- PdTeSe3 in P-1, No. 2: r2SCAN+rVV10 shifted to the HSE06 gap refractive index at long wavelengths 4.14, electronic permittivity 17.1, refractive index at 589 nm 3.93, birefringence at long wavelengths 0.809, birefringence at 589 nm 1.183, onset of direct absorption at 1 per μm 0.89 eV
- HfCs2Br4Cl2 in C2/m, No. 12: r2SCAN+rVV10 electrons per atom (filled shells, Cs 5p) 6.0, band centre from the valence band top (filled shells, Cs 5p) -6.45 eV, electrons per atom (filled shells, Hf 5d) 2.5, electrons per atom (filled shells, Br 4p) 5.5, band centre from the valence band top (filled shells, Br 4p) -1.26 eV, electrons per atom (filled shells, Cl 3p) 5.5